At the r²SCAN+rVV10 level, the fluorite-type NiSi₂ (110)/rock-salt MgO (100) interface (remark: this method failed a lab check: work of separation) shows a work of separation of 0.464 J/m².
According to r²SCAN+rVV10, the hexagonal ZrB₂ (0001)/hexagonal AlN (0001)A interface (remark: this method failed a lab check: work of separation) has a work of separation of 4.33 J/m².
At the r²SCAN+rVV10 level, the cubic TiN (100)/bcc Cr (110) interface, lattice match 3 shows a work of separation of 2.36 J/m², a shortest distance across of 2.25 Å and a contact potential of -1.96 eV.
At the r²SCAN+rVV10 level, the hexagonal Ru₇B₃ (112̄0)/tetragonal ZnF₂ (100) interface (remark: this method failed a lab check: work of separation) shows a work of separation of 1.03 J/m².
At the r²SCAN+rVV10 level, the tetragonal GeO₂ (110)/tetragonal CuInSe₂ (101) interface shows a work of separation of 0.839 J/m², a shortest distance across of 2.26 Å and an interface dipole of 0.629 eV.
At the r²SCAN+rVV10 level, the cubic PbSe (110)/tetragonal MnO₂ (110) interface, lattice match 2 shows a work of separation of 1.15 J/m², a shortest distance across of 2.22 Å and an interface dipole of -2.28 eV.
At the r²SCAN+rVV10 level, the bcc W (111)/hexagonal ZrNi₃ (0001) interface, lattice match 2 shows a work of separation of 4.21 J/m², a shortest distance across of 2.37 Å and a contact potential of -0.486 eV.
At the r²SCAN+rVV10 level, Zn(0001) on Al-ended Ti3AlC2(0001) (312 MAX structure) shows a work of separation of 1.85 J/m² and a spacing of 2.29 Å.